First-principles data

HSE06 on r2SCAN geometries run on a-InGaZnO (In:Ga:Zn = 10:1:1), Ga atom (bonded to 5 O; 3.44 Å from the defect) at interstitial H (charge +1; as a hydroxyl; nearest metals Zn at 2.2 Å, In at 2.5 Å, In at 2.6 Å, In at 2.7 Å and In at 2.9 Å) (remark: such values missed their lab check; a learned potential made the glass) finished: ⁷¹Ga QCC (C_Q) = -12.3 MHz
HSE06 on r2SCAN geometries run on a-InGaZnO (In:Ga:Zn = 1:2:1), Ga atom (bonded to 4 O; 2.86 Å from the defect) at interstitial H (charge -1; as a hydroxyl; nearest metals In at 2.6 Å, Ga at 2.6 Å, In at 2.6 Å, Ga at 2.9 Å and Ga at 3.3 Å) (remark: such values missed their lab check; a learned potential made the glass; metals trap two of the electrons, and in HSE06 such forms are almost never as stable as charge +1; includes a lasting rearrangement of the glass) finished: ⁷¹Ga QCC (C_Q) = 8.6 MHz
HSE06 on r2SCAN geometries run on melt-quenched amorphous InGaZnO4 (quench rate 270 K/ps), Ga atom (bonded to 6 O; 3.53 Å from the defect) at an O vacancy holding one H (charge -1; as H on metal; the missing O was bonded to 2 In and 2 Zn; nearest metals Zn at 1.7 Å, Zn at 1.9 Å, In at 2.7 Å, In at 2.7 Å and Ga at 3.2 Å) (remark: such values missed their lab check; a learned potential made the glass; metals trap two of the electrons, and in HSE06 such forms are almost never as stable as charge +1; includes a lasting rearrangement of the glass; the sign means little, as η is near 1) finished: ⁷¹Ga QCC (C_Q) = -4.1 MHz
LAK on r2SCAN geometries run on amorphous Ga2O3, Ga atom (bonded to 4 O; to 5 O without the defect; 1.93 Å from the defect) at an O vacancy (charge 0; the missing O was bonded to 3 Ga; nearest metals Ga at 1.3 Å, Ga at 1.8 Å, Ga at 1.9 Å, Ga at 3.2 Å and Ga at 3.4 Å) (remark: such values missed their lab check; a learned potential made the glass; includes a lasting rearrangement of the glass) finished: ⁷¹Ga QCC (C_Q) = 40.2 MHz
r2SCAN run on a-InGaZnO (In:Ga:Zn = 2:1:1), Ga atom (neighbours O at 1.78, 1.79 and 1.82 Å; H at 1.71 Å; nearest metal In at 3.14 Å; 1.71 Å from the defect) at an O vacancy holding one H (charge +1; as H on metal; the missing O was bonded to 3 In and 1 Ga; nearest metals In at 2.0 Å, Ga at 2.0 Å, In at 2.7 Å, In at 3.3 Å and Ga at 3.6 Å) (remark: such values missed their lab check; a learned potential made the glass) finished: ⁷¹Ga QCC (C_Q) = 21.5 MHz, asymmetry parameter of the nuclear quadrupole interaction = 0.29
LAK on r2SCAN geometries run on amorphous In-Ga mixed oxide with a molar In-to-Ga ratio of 1:5, Ga atom (bonded to 4 O; 3.55 Å from the defect) at an O vacancy holding one H (charge +1; as H on metal; the missing O was bonded to 1 In and 3 Ga; nearest metals Ga at 2.0 Å, In at 2.3 Å, Ga at 2.4 Å, Ga at 2.9 Å and In at 3.6 Å) (remark: such values missed their lab check; a learned potential made the glass) finished: ⁷¹Ga QCC (C_Q) = 20.0 MHz
LAK on r2SCAN geometries run on a-InGaZnO (In:Ga:Zn = 2:1:2), Ga atom (bonded to 5 O; 3.55 Å from the defect) at interstitial H (charge -1; as H on metal; nearest metals In at 1.8 Å, In at 2.0 Å, In at 3.0 Å, Ga at 3.0 Å and Zn at 3.2 Å) (remark: such values missed their lab check; a learned potential made the glass; usually not the lowest form at this charge) finished: ⁷¹Ga QCC (C_Q) = 12.2 MHz
r2SCAN with semicore states run on amorphous Ga-Zn mixed oxide with a molar Ga-to-Zn ratio of 2:1, Ga atom (bonded to 4 O at 1.78 to 1.88 Å), non-defective cell, melt-quench realization 1 (remark: such values missed their lab check; a learned potential made the glass) finished: ⁷¹Ga QCC (C_Q) = -19.8 MHz
HSE06 on r2SCAN geometries run on amorphous Ga-Zn mixed oxide with a molar Ga-to-Zn ratio of 5:1, Ga atom (neighbours O at 1.82, 1.83, 1.88 and 2.03 Å; nearest metal Ga at 2.73 Å; 1.92 Å from the defect) at an O vacancy (charge +2; the missing O was bonded to 3 Ga and 1 Zn; nearest metals Ga at 1.9 Å, Zn at 2.4 Å, Ga at 2.4 Å, Ga at 2.5 Å and Ga at 3.2 Å) (remark: such values missed their lab check; a learned potential made the glass) finished: ⁷¹Ga QCC (C_Q) = 42.5 MHz, asymmetry parameter of the nuclear quadrupole interaction = 0.26
HSE06 on r2SCAN geometries run on a-InGaZnO (In:Ga:Zn = 4:2:3), Ga atom (bonded to 4 O; 2.62 Å from the defect) at interstitial H (charge +1; as a hydroxyl; nearest metals Zn at 2.5 Å, In at 2.6 Å, Ga at 2.6 Å, In at 3.3 Å and Ga at 3.4 Å) (remark: such values missed their lab check; a learned potential made the glass; includes a lasting rearrangement of the glass) finished: ⁷¹Ga QCC (C_Q) = 19.7 MHz
r2SCAN run on a-InGaZnO (In:Ga:Zn = 2:2:1), Ga atom (bonded to 4 O at 1.82 to 1.89 Å) (the lower in coupling of 2 such), non-defective cell, melt-quench realization 1 (remark: such values missed their lab check; a learned potential made the glass) finished: ⁷¹Ga QCC (C_Q) = -20.4 MHz, asymmetry parameter of the nuclear quadrupole interaction = 0.83
r2SCAN with semicore states run on amorphous Ga-Zn mixed oxide with a molar Ga-to-Zn ratio of 1:1, Ga atom (bonded to 4 O at 1.83 to 1.86 Å), non-defective cell, melt-quench realization 2 (remark: such values missed their lab check; a learned potential made the glass; the sign means little, as η is near 1) finished: ⁷¹Ga QCC (C_Q) = 13.4 MHz